First-principles data

According to r²SCAN, triclinic Na7Al(CO3)2(HCO3)2F4 (space group P-1, No. 2) has a highest polar longitudinal frequency of 2727 cm-1.
According to r2SCAN with spin–orbit coupling, negative charge carriers (e⁻) in triclinic RbVO2(IO3)2 (space group P-1, No. 2) (remark: The electrons are so heavy that they may hop rather than move in bands, which the calculation assumes) has a highest power factor over relaxation time (300 K) of 5.4 ×10¹⁰ W/(m K² s), a highest power factor over relaxation time (600 K) of 5.6 ×10¹⁰ W/(m K² s) and a highest power factor over relaxation time (900 K) of 5.0 ×10¹⁰ W/(m K² s).
According to r2SCAN+U and HSE06, triclinic FeW3(PO4)6 (space group P1, No. 1) (remark: signs depend on the cell's orientation) has a piezoelectric strain coefficient (d31) of 1.9 pC/N, a piezoelectric strain coefficient (d32) of 1.6 pC/N, a piezoelectric strain coefficient (d33) of -2.6 pC/N, a piezoelectric strain coefficient (d34) of 1.2 pC/N, a piezoelectric strain coefficient (d35) of -0.6 pC/N and a piezoelectric strain coefficient (d36) of -0.2 pC/N.
According to PBEsol with spin–orbit coupling, NiPtSi2 (space group P21/m) has a resistivity at 300 K of 22.0 μΩ cm.
According to r²SCAN, tetragonal GaZrSbO6 (space group P42nm, No. 102) (remark: signs depend on the cell's orientation) has an electrons' part of the Pockels coefficient (r33) of -0.26 pm/V, an electrons' part of the Pockels coefficient (r13) of 0.07 pm/V and an electrons' part of the Pockels coefficient (r51) of 0.07 pm/V.
At the r2SCAN+rVV10 and HSE06 level, trigonal Ni(N2H4)3(NO3)2 (space group P-3c1, No. 165) shows a static dielectric constant of 5.3.
At the r2SCAN with spin–orbit coupling level, p-type carriers in tetragonal Cu2CdO4 (space group I41/a, No. 88) (remark: The undoped crystal's own electrons and holes change the coefficient by 10 μV/K or more up to 10¹⁹ per cm³ at 600 K and up to 10²⁰ at 900 K, and the second set's often at heavier doping and lower temperature too. Those values, of which some even have their sign reversed, hang on the gap, and on giving electrons and holes the same relaxation time. r2SCAN usually makes a gap too narrow. HSE06 gives these bands a gap of 1.76 eV) shows a Seebeck coefficient at 300 K (doping 1e+18 per cm³) of 654 μV/K, a Seebeck coefficient at 300 K (doping 1e+19 per cm³) of 457 μV/K, a Seebeck coefficient at 300 K (doping 1e+20 per cm³) of 263 μV/K and a Seebeck coefficient at 300 K (doping 1e+21 per cm³) of 104 μV/K.
According to HSE06 with spin–orbit coupling, p-type carriers in monoclinic InAl3N4 (space group Cm, No. 8) has a Seebeck coefficient at 600 K (doping 1e+18 per cm³) of 708 μV/K, a Seebeck coefficient at 600 K (doping 1e+19 per cm³) of 510 μV/K, a Seebeck coefficient at 600 K (doping 1e+20 per cm³) of 312 μV/K and a Seebeck coefficient at 600 K (doping 1e+21 per cm³) of 130 μV/K.